Computed values

| Formula | System | Method | Remark | Nuclear quadrupole coupling constant C_Q of ¹⁷O [MHz] | Asymmetry ηQ of the quadrupole coupling tensor |
|---|---|---|---|---|---|
| InGaZnO₄ in the amorphous phase | O atom (bonded to 2 In and 1 Ga; 3.67 Å from the defect) at an O vacancy holding one H (charge -1; as H on metal; the missing O was bonded to 1 In, 1 Ga and 2 Zn; nearest metals Ga at 2.0 Å, In at 2.1 Å, Zn at 2.3 Å, Zn at 2.4 Å and In at 3.6 Å) | r²SCAN | such values missed their lab check; a learned potential made the glass; it may ionize in a larger cell; metals trap two of the electrons, and in HSE06 such forms are almost never as stable as charge +1 | 5.40 | 0.62 |